Computed values

When 193Ir Mössbauer spectroscopy of Sr3CaIr2O9 (P2_1/c) is calculated with r2SCAN, the average Mössbauer isomer shift (IS) referenced to iridium metal is -0.13 mm/s.
When MoFeCoNi (I-4m2) is calculated with r2SCAN, the Fe–Co nearest-neighbor distance is 2.56 Å, the Mo–Co nearest-neighbor distance is 2.56 Å and the Mo–Ni nearest-neighbor distance is 2.56 Å.
When Ba3ScSb3 (P21/c) is calculated with r²SCAN+rVV10, the atomic volume is 40.6 Å^3/atom.
When La6CuTe5 (C2/m) is calculated with r²SCAN+rVV10, the incompressibility is 57 GPa.
When MgCdSe2 (P3m1) is calculated with r²SCAN+rVV10 shifted to the HSE06 gap, the calculated offset of the absorption onset above the band gap is 0.05 eV, the direct-transition absorption onset at α = 10 × 10⁴ cm⁻¹ is 3.52 eV, the 589 nm absorption coefficient due to k-conserving transitions is 1.5 per μm and the photovoltaic efficiency limit of a 0.5 μm film from direct optical transitions is 20.8 %.
We ran HSE06 on CsLaSiSe4 (P2_1) and found that its calculated smallest direct gap is 3.22 eV and its calculated energy gap including spin-orbit interaction is 3.07 eV.
We ran r2SCAN on V5P2N (Pbam) and found that its modulus of rigidity (G) is 127 GPa, its Young's modulus of elasticity is 322 GPa, its Poisson coefficient is 0.27, its density is 6.01 g/cc, its B is 233 GPa and its Ranganathan–Ostoja-Starzewski anisotropy index is 0.50.
We ran r2SCAN on Sc2AgAl9 (P4/mmm) and found that its formation energy is -0.27 eV atom⁻¹.